DFT results

| Crystal | Symmetry | System | Method | Remark | Result |
|---|---|---|---|---|---|
| Mo4WNb2 | R3m | - | HSE06 | - | density of states within about 0.4 eV of the Fermi energy 0.396 states/eV per atom |
| HfZrGe2 | R-3m | neutral Hf vacancy, 52-atom cell | SCAN+rVV10 | - | density of states within about 0.4 eV of the Fermi energy 0.312 states/eV per atom |
| hexagonal Pd2Ge | P-62m | Bi_Ge center (site 1 of 2), with 5.56% bismuth | HSE06 | - | density of states within about 0.4 eV of the Fermi energy 0.170 states/eV per atom |
| AlWO4 | Cmmm | La_W center, site fraction 1/4 | r2SCAN+rVV10+SOC | doubtful: the average over energy may be far from the value at the Fermi level itself, and can even change the other way | density of states within about 0.4 eV of the Fermi energy 0.121 states/eV per atom |
| Pd5CrP | P4/mmm | neutral V_P center, 28-atom supercell | r2SCAN | - | density of states within about 0.4 eV of the Fermi energy 0.761 states/eV per atom; spin polarization near EF 45.47 %; net spin magnetic moment per cell 13.46 Bohr magnetons; maximum atom-resolved spin moment 3.507 Bohr magnetons |
| Cu5PtCo2 | Cmmm | Mn_Co center (next to 2 Co and 10 Cu), site fraction 1/8 | HSEsol | - | density of states within about 0.4 eV of the Fermi energy 0.249 states/eV per atom; spin polarization near EF -16.27 %; net spin magnetic moment per cell 18.88 Bohr magnetons; maximum atom-resolved spin moment 4.258 Bohr magnetons |
| RuMg3O6 | R-3 | Fe_Ru center (site 2 of 2), site fraction 1/4 | HSE06 | doubtful: the average over energy may be far from the value at the Fermi level itself, and can even change the other way | density of states within about 0.4 eV of the Fermi energy 0.051 states/eV per atom |
| Al8Cu2MoW | P312 | neutral Mo_Cu center (next to 9 Al and 3 W), 36-atom supercell | PBEsol | - | density of states within about 0.4 eV of the Fermi energy 0.477 states/eV per atom |
| Nb3B2 | P4/mbm | Pb_Nb center (12-fold site), with 16.7% lead | AM05 | - | density of states within about 0.4 eV of the Fermi energy 0.479 states/eV per atom |
| Ni6CoMn | C2/m | neutral H_i center, 32-atom supercell | PBEsol | - | density of states within about 0.4 eV of the Fermi energy 1.299 states/eV per atom; spin polarization near EF -36.24 %; net spin magnetic moment per cell 33.18 Bohr magnetons; maximum atom-resolved spin moment 3.041 Bohr magnetons |
| alpha-WP2 | - | - | WC | doubtful: the average over energy may be far from the value at the Fermi level itself, and can even change the other way | density of states within about 0.4 eV of the Fermi energy 0.321 states/eV per atom |
| Ni2Y5Te | Fmmm | I_Te center, site fraction 1/4 | PBEsol | - | density of states within about 0.4 eV of the Fermi energy 1.022 states/eV per atom |